Formula, Space group, Case, Theory, Remark, Total magnetic moment per atom [μB/atom]
AgInV2O6, P4/mmm, -, PBE+U, doubtful, 0.16
NaEuZn2, "P4/mmm, #123", at 1.5 GPa, WC, -, 0.00
AlVAs2I2, "Amm2, #38", -, DFT-LDA, -, 0.00
La2FeVS6, "Fm-3m, #225", -, MS2, -, 0.10
Mn2AsCl, "P-6m2, #187", -, r²SCAN+rVV10, -, 0.00
Fe4Pt, "I4/mmm, #139", -, revPBE, -, 2.28
Fe2CoNiB4, "Pm, #6", -, r²SCAN, -, 0.19
EuZnAl, "Pnma, #62", -, PBE+U, -, 2.42